Compound, System, Method, Remark, Ground-state q_Bader(Zr) [e], "Q_Bader of Zr (final state, incl. core-hole charge) [e]"
"hydroxylated monoclinic ZrO2(-111), with 4.5 bridging OH per nm²", "surface Zr atom (bonded to 6 O, and to N of the adsorbate; 1.2 Å below the adsorbate-free surface's top heavy atom) beside the adsorbed product of the step O-Zr(NEtMe)3* + H2O → O-Zr(NEtMe)2(OH)* + HNEtMe (earlier: Zr(NEtMe)4 binds at O-H and loses NEtMe as HNEtMe), coverage 0.75 per nm²", r2SCAN on r2SCAN+rVV10 geometries, the product may have lower forms, 2.65, 2.67